Formula & Symmetry & Method & Computed E$_{gap}$ [eV] \\
\hline
rhombohedral Ca5 Mg1 N8 O2 Zn8 & No. 166 & r2SCAN & 1.2 \\